Calculated properties

1. HfTiS3Se in Pm, +0.5% isotropic strain within the (100) plane: DFT (LDA) (remark: doubtful: the gap is so narrow that the bands may be crossed or inverted) theoretical E_gap 0.04 eV
2. RbAgSiCl6 in P312: DFT-r2SCAN mean atomic volume 29.4 Å³/atom
3. Sr4Al5Sn in Amm2: DFT-r2SCAN calculated density 3.253 g/cc, avg. NN distance rNN 2.954 Å, cell parameter a 4.527 Å, lattice constant b 4.822 Å, unit-cell parameter c 28.25 Å, ⟨dNN⟩ (Sn site, 3-fold coordination) 2.693 Å
4. LaMnNP in P4/nmm, spin polarisation off: optB88-vdW (remark: doubtful: it includes the strain energy of another functional's geometry) energy difference ΔE with respect to the ferromagnetically initialised state 54.07 meV per Mn atom
5. SrSnS3 in Pm-3m, at 12 GPa: DFT-r2SCAN theoretical E_gap 0.00 eV
6. neptunium trichloride (NpCl3) in P6_3/m: DFT-PBEsol cell parameter a 7.284 Å, unit-cell parameter c 4.194 Å, calculated density 5.917 g/cc, avg. NN distance rNN 2.850 Å; vs experimental value: a = 7.42, c = 4.281 Å (Y(OH)3 type), density = 5.58 g/cm³ (given as specific gravity)
7. ordered GeS1.5Se0.5, nanosheet: DFT-r2SCAN theoretical E_gap 0.40 eV
8. LiNb13O33 in C2/m, shear strain of +1.5% between the [100] and [010] directions: HISS (remark: doubtful: the cells may differ in a second way, such as a distortion that only some of them made, so their differences needn't come from the stated change) electron effective mass m* 0.86 m₀
9. MgSc2N in P63/mmc, +3% biaxial strain in the (0001) plane: LDA (VWN) D(E) averaged from about 0.2 eV below to about 0.2 eV above EF 1.036 states/eV per atom
10. Ba2TiRuO6 in P4/mmm: DFT-PBEsol E_f -2.56 eV/atom
11. CuBiO2 in P2_1/m: rev-vdW-DF2 theoretical E_gap 0.81 eV
12. Mo3RuIrPt in Amm2, +2.4% strain applied along the [001] axis: DFT-r2SCAN mean atomic volume 15.0 Å³/atom
13. Ca2AuO2Cl in R-3m, -2% isotropic strain within the (0001) plane: DFT-HSE06 mean atomic volume 18.5 Å³/atom
14. Ti5Co6Cu in Immm, +1.5% strain applied along the [001] axis: DFT-r2SCAN theoretical E_gap 0.00 eV
15. NaAlSi in P4/nmm, +1% biaxial strain in the (001) plane: DFT-PBEsol cell parameter a 4.145 Å, unit-cell parameter c 7.252 Å, calculated density 2.081 g/cc, avg. NN distance rNN 2.746 Å, shortest Na–X distance (X in the first shell) 3.102 Å, distance from sodium to the furthest atom in its first coordination sphere 3.541 Å; vs experimental value: unstrained NaAlSi (anti-PbFCl type, P4/nmm): a = 4.122, c = 7.363 Å (single crystal, single-crystal XRD)
16. PdNiSn2 in P4mm: DFT-HSE06 D(E) averaged from about 0.2 eV below to about 0.2 eV above EF 0.245 states/eV per atom, average vF 8.992 10⁵ m/s